Calculated properties

* Ba1 Cr1 Fe1 O8 Rb2 (R3m): r2SCAN+U theoretical least direct gap 2.16 eV